Compound, Symmetry, Case, Theory, Remark, Calculated band gap [eV]
VCo4Al5(101) surface, P4/mmm, film thickness 8.3 Å, r²SCAN, doubtful, 0.00